Calculated properties

Calculations on CH3OH adsorbed on Ru(0001) with a precoverage of 2.9 PF3 nm⁻² (in-plane cell area 1.02 nm²) with r2SCAN+rVV10//rev-vdW-DF2 (remark: the same calculation in rev-vdW-DF2 missed its lab check on clean surfaces) yield an adsorption energy (negative values indicate binding) of -1.08 eV and a ΔΔE_ads vs. clean surface (positive = weaker binding) of -0.16 eV.

With optB88-vdW//rev-vdW-DF2, we obtain for N2H4 adsorbed on Mo(321) with a precoverage of 3.6 N(CH3)2 nm⁻² (in-plane cell area 1.11 nm²) (remark: the same calculation in rev-vdW-DF2 missed its lab check on clean surfaces) an adsorption energy (negative values indicate binding) of -1.18 eV and a ΔΔE_ads vs. clean surface (positive = weaker binding) of 0.67 eV.

Calculations on Rh(EtCp)(cod) adsorbed on Rh(211) precovered with 7.9 O per nm² (1.78 nm² cell, cod: 1,5-cyclooctadiene) with r2SCAN+rVV10//rev-vdW-DF2 (remark: the same calculation in rev-vdW-DF2 missed its lab check on clean surfaces; the slab's lower magnetic state isn't used) yield an adsorption energy (negative values indicate binding) of -1.88 eV.

Calculations on CF2 adsorbed on GaAs(100)-(2×2), ending in As-S pairs (coverage 0.78 per nm², intact) with RPBE-D3//r2SCAN+rVV10 (remark: not checked against measurements; at best metastable, as a reacted form is lower in r2SCAN+rVV10; a bond of the surface opens) yield an E_ads (negative for stable adsorption) of -1.25 eV.

With rev-vdW-DF2, we obtain for cyclic CH(CH2CH3)CH2CH2CH2CH2 adsorbed on Al-terminated NiAl(100) (remark: this method missed its lab check) an adsorption energy (negative values indicate binding) of -0.55 eV and a reaction energy of formation from gaseous CH4 and gaseous H2 of 4.08 eV.

Calculations on CH3OH adsorbed on Ir(211) precovered with 1.6 (MeCp) per nm² (1.82 nm² cell) with optB88-vdW//rev-vdW-DF2 (remark: the same calculation in rev-vdW-DF2 missed its lab check on clean surfaces) yield an adsorption energy (negative values indicate binding) of -0.83 eV.

With HSE06-D3//r2SCAN+rVV10, we obtain for CH4 on β-Si3N4(0001) (6.0 Cl/nm², 6.0 NH/nm²) (molecular adsorbate, areal density 0.67 nm⁻²) (remark: not checked against measurements) an E_ads (negative for stable adsorption) of -0.13 eV.

Calculations on WF6 on the GaN(0001) surface with three Cl atoms per four top-layer Ga (molecular adsorbate, areal density 0.95 nm⁻²) with r2SCAN+rVV10 (remark: not checked against measurements; the slab has an unscreened polarization field) yield an E_ads (negative for stable adsorption) of -0.26 eV.